DFT results

With HSE06 + Boltzmann transport with a constant mean free path, we obtain for Sc₂BC₂ (space group I4/mmm) (geometry optimized at the r²SCAN level) (remark: the same calculation in r2SCAN missed its lab check) an apparent carrier conc. n_Hall at 295 K (from magnitude of avg. R_H) of 41.8 ×10²² cm⁻³ and a Hall mobility at 295 K normalized to a 1 nm mean free path of 0.0919 cm² V⁻¹ s⁻¹.

With rev-vdW-DF2, we obtain for CH₃NH₂ adsorbate on NiSi₂(111), Si-terminated an adsorption zero-point energy difference, adsorbed minus free state of 0.09 eV, a net adsorbate charge (Bader partitioning of the electron density) of 0.00 e, a ΔWF on adsorption, 1.15 nm² per adsorbate of -1.04 eV and a highest-frequency harmonic mode of the adsorbate of 3333 cm^-1.

Calculations on *Rh(CH₂CHCH₂)₃ → *Rh(CH₂CHCH₂)₂(CH₂CHCH) + *H on Rh(111) predosed with hydrogen to 12.7 atoms nm⁻² (slab cell with a surface area of 1.57 nm²) with RPBE//rev-vdW-DF2 (remark: the reactant is unbound in this method, so this means little) yield a reaction barrier measured from the adsorbed reactant of 0.68 eV.

Calculations on germanium (space group Fd3̄m) (stretched along [211], otherwise unconstrained) with r2SCAN yield a lateral strain normal to both the tensile axis and [011̄] at 1% elongation of -0.1 %, a lateral strain normal to both the tensile axis and [011̄] at 2.5% elongation of -0.3 %, a lateral strain normal to both the tensile axis and [011̄] at 5% elongation of -0.7 %, a lateral strain normal to both the tensile axis and [011̄] at 7.5% elongation of -1.0 %, a lateral strain normal to both the tensile axis and [011̄] at 10% elongation of -1.4 % and a lateral strain normal to both the tensile axis and [011̄] at 12.5% elongation of -1.8 %.

With ωB97M-V/SMD//B3LYP-D4 with 12 explicit outer waters and a learned potential's vibrations, we obtain for the aqueous conversion of [CoF5(OH)]³⁻ (octahedral, quintet) to [CoF5(OH)]³⁻ (octahedral, singlet) (remark: not checked against measurements; unsure by about 10 kJ/mol; a species may have a lower form) a ΔG° at 25 °C of 2.0 kJ/mol.

Calculations on a substitutional antimony impurity at the nickel site in MnP-type nickel monosilicide with RPBE (remark: not checked against measurements) yield a relaxation volume of 19.2 Å3, a dE_f/dε for biaxial strain in the (001) plane, tension positive of -271 meV/% and a strain coefficient of the formation energy for uniaxial stress along [100], tension positive of -20 meV/%.

With r2SCAN, we obtain for an O atom (bonded to 2 In and 1 Zn; to 2 In, 1 Ga and 1 Zn without the defect; 2.17 Å from the defect) at interstitial H (charge +1; as a hydroxyl; nearest metals Zn at 2.5 Å, Zn at 2.5 Å, In at 2.8 Å, In at 2.8 Å and Ga at 2.9 Å) in reduced-density amorphous InGaZnO₄ (ρ = 5.24 g cm⁻³) (remark: not checked against measurements; a learned potential made the glass; includes a lasting rearrangement of the glass; without the cell's charged background, about 0.2 eV higher per unit of positive charge; with the core hole its sign may differ) a ΔE_B(O 1s, initial state) with respect to the pristine-film O average of -0.12 eV and an initial-state chemical shift of the O 1s XPS binding energy from the same atom's defect-free value of -0.71 eV.

With LAK on r²SCAN geometries, we obtain for an O atom (bonded to 3 Ga at 1.87 to 1.96 Å) in amorphous indium gallium zinc oxide with an atomic ratio of In:Ga:Zn = 1:3:2 (pristine structure from quench run 7) (remark: such values missed their lab check; a learned potential made the glass) a C_Q (e²qQ/h) of ¹⁷O of 4.48 MHz.

With r2SCAN, we obtain for an indium–phosphorus divacancy in zinc-blende indium(III) phosphide (space group F4̄3m) (charge-state-specific ground-state geometry) a relaxation volume in charge state -2 with the Fermi level at the valence band maximum of -31.8 Å3, a charge-state -2 relaxation volume, Fermi level pinned to the conduction band edge of -59.2 Å3, a min. slope of formation energy vs. (001) biaxial tensile strain across orientational variants of the defect, q = -2, E_F = VBM of 101 meV/%, a maximum dE_f/dε over defect orientations for biaxial tensile strain in the (001) plane, q = -2, E_F at the VBM of 168 meV/%, a rate of change of the formation energy with uniaxial-stress tensile strain along [110], q = -2, Fermi energy at the valence band edge, lowest value over orientations of 45 meV/% and a maximum strain derivative of the defect formation energy over orientations, uniaxial tension along [110], charge state -2, Fermi level at the VBM of 122 meV/%.

With HSE06, we obtain for nitrogen vacancy near the SiO₂/GaN(11̄00) interface (1.8 Å inside the GaN layer from interface no. 2, 4-fold Ga coordination) (remark: one site in one model; the defect moves or rebonds away from this site; a charge may be bound only by the small cell; this method missed its lab check) an isotropic 69Ga hyperfine splitting constant of the atom bearing the most spin density, in the +2 charge state of 1197.0 MHz.

With PBE0-D3(BJ)//ωB97X-D3(BJ), we obtain for the gas-phase dissociative ionization e⁻ + ZnMe(StBu) → Zn(StBu)⁺ + CH3 + 2 e⁻ (remark: not checked against measurements) a reaction threshold energy from thermochemistry at 0 K of 10.51 eV.

With r²SCAN-D4//ωB97X-D3(BJ), we obtain for the gas-phase dissociative ionization e⁻ + SiH2MeCl → SiH2Cl⁺ + CH3 + 2 e⁻ (remark: not checked against measurements) a reaction threshold energy from thermochemistry at 0 K of 11.61 eV.